Computed values

Crystal & Symmetry & System & Method & Remark & Result \\
\hline
SiH3CH3 adsorbed on Si-terminated NbSi2(10-12) precovered with 16.3 F per nm² & - & 1.53 nm² cell & r²SCAN+rVV10//rev-vdW-DF2 & the same calculation in rev-vdW-DF2 missed its lab check on clean surfaces; the surface itself rearranges; it may split as it lands; the layer has a lower arrangement that the search missed; may include a further rebuilding of the surface & binding energy to the surface (negative if bound) -0.33 eV \\
β-Ga2O3 & C2/m & Ir on Ga's site, on the Ga site with 6 O neighbours at a mean 2.00 Å, net spin 2 μB at charge +2 and 1 μB at charge +1 & HISS + one-dimensional multiphonon theory with HSE06 coupling & the host also self-traps holes; other routes probably dominate; the repulsion is overstated; such values missed their lab check badly, and real capture can be far faster & direct multiphonon-emission cross section for valence-band hole capture at 300 K, q = +1 2.9e-23 cm² \\
Ge(111):H with one H per top Ge & - & etch step (*Ge)GeCl3 + Cl(g) → *Ge• + GeCl4(g) (Cl• breaking the last Ge-Ge back bond; once the site has reacted with 2 HCl), 1.25 nm² surface cell & HSE06-D3(BJ)//r²SCAN+rVV10 & not checked against measurements; its electronic state is in doubt; without the halogen atom's spin-orbit coupling & energy change of reaction, separated reactants to products after desorption -1.65 eV; energy of reaction from the isolated reactants to the adsorbed products, without desorption -2.18 eV \\
free-standing Hf0.5Zr0.5O2 slab (parent phase: tetragonal P42/nmc, orientation: (101), cation layers: 6) & - & 3.6 × 3.6 × 5.2 Å indexing cell, Hf,Zr alternating planes, bare, 2 Nd_Hf with 1 V_O per 45 Å² cell, surface-cation-layer dopants & one-shot HSE06 on r²SCAN+rVV10 orbitals and geometries & not checked against measurements; the doped film is only metastable; the k-mesh can miss a band edge; 4f levels left out & ionization energy of the surface near the dopants 7.61 eV; ionization potential on the side away from the dopants 7.89 eV; depth of the conduction band minimum below the vacuum level of the face near the dopants 2.05 eV; EA (far face) 2.33 eV; calculated E_gap (counting any surface states) 5.56 eV \\
non-crystalline In–Ga–Zn oxide with [In]:[Ga]:[Zn] = 4:1:1 & - & In atom (bonded to 5 O; to 6 O without the defect; 2.57 Å from the defect) at interstitial H (charge -1; as a hydroxyl; nearest metals In at 2.6 Å, In at 2.7 Å, In at 2.7 Å, In at 3.0 Å and In at 3.1 Å) & DFT-r2SCAN & such values missed their lab check, which had only other elements; a learned potential made the glass; it may ionize in a larger cell; metals trap two of the electrons, and in HSE06 such forms are almost never as stable as charge +1 & C_Q(¹¹⁵In) 237 MHz; asymmetry parameter η of the electric field gradient tensor 0.23 \\
(0001)-oriented β-Si3N4 with 6.0 NH2 and 6.0 NH surface species per nm² & - & band of the wag of NH2 bonded to Hf and Si (one mode per cell) at the reacting site after the step N-H* + Hf(NEtMe)4 → N-Hf(NEtMe)3* + HNEtMe, cell area 1.5 nm² & r²SCAN+rVV10 & the product may have lower forms & fraction of the band's vibrational character from the assigned motion 66 % \\
a single C adatom on Mo(211) & - & - & RPBE & the same calculation in r2SCAN+rVV10 missed its lab check on barriers & lowest hopping diffusion barrier 0.889 eV; second-lowest directional hopping barrier for surface diffusion 0.950 eV \\
bare amorphous HfO2 & - & C atom (in C2H5O; bonded to 3 H and C) of reacted EtOH (split into C2H5O (on Hf) and H (on O)), coverage 0.84 per nm² & HSE06 ΔSCF on r²SCAN+rVV10 geometries & its lab check passed, but had no case like this; one small patch, and a learned potential made the glass; other products may be lower & EB(C 1s) (adsorbate-free surface E_vac = 0, calibrated to one experimental line) 290.24 eV \\